GGA-PBE predicts that a neutral vacancy on the C sublattice (V_C) (next to 3 Hf and 3 Zr) in triclinic Hf4Zr4C3N5 (space group P1) (vs. pure elements, 32 atoms/cell) (remark: doubtful: it includes the strain energy of another functional's geometry) has a defect formation energy of 1.6 eV. GGA-PBEsol gives a neutral Fe-on-As antisite defect (Fe_As) in tetragonal Li2Fe2PAs (space group P4mm) (vs. pure elements, 24 atoms/cell) a defect formation energy of 3.5 eV. GGA-PBE gives a neutral vacancy on the Y sublattice (V_Y) (4-fold site) in monoclinic LaY2LuO6 (space group Pm) (vs. pure elements, 30 atoms/cell) (remark: doubtful: it includes the strain energy of another functional's geometry) a defect formation energy of 11.9 eV. PET-MAD-S 1.6 (machine-learned potential) predicts that a neutral vacancy on the N sublattice (V_N) in rhombohedral Hf2CN (space group R-3m) (vs. pure elements, 28 atoms/cell) has a defect formation energy of 3.7 eV. PBE+D3 gives a neutral vacancy on the Sn sublattice (V_Sn) (site 2 of 2) in rhombohedral MgCdSn2O6 (space group R3) (vs. pure elements, 40 atoms/cell) (remark: doubtful: it includes the strain energy of another functional's geometry) a defect formation energy of 10.6 eV. r2SCAN+D3(BJ) predicts that a neutral vacancy on the S sublattice (V_S) (site 6 of 6) in monoclinic ScTaS6 (space group Pm) (vs. pure elements, 32 atoms/cell) has a defect formation energy of 3.3 eV. GGA-PBE gives a neutral Co vacancy (6-fold site) in Co3O4 (space group I41/amd) (28-atom cell, Co-rich) (remark: doubtful: the cells may be in different spin or electronic states, so their differences needn't come from the stated change) a defect formation energy of -0.9 eV. GGA-PBE predicts that a neutral H interstitial in 2H-MoTe2 (space group P63/mmc) (24-atom cell, Te-rich) (remark: doubtful: it includes the strain energy of another functional's geometry) has a defect formation energy of 0.7 eV.